First-principles data

compound & symmetry & case & functional & result \\
\hline
MoKCs2F6(100) surface & Fm-3m & - & r2SCAN+U & γ_surf 0.39 J/m^2 \\
Zn2Pt3Li4 & Cccm & - & r2SCAN+rVV10 & ΔHf -0.54 eV per atom \\
RuBe4 & Cmcm & (010) surface & DFT-PBEsol & WF 4.45 eV \\
RuHf6Sb2(10-10) surface & P-62m & - & DFT-r2SCAN & WF 3.93 eV \\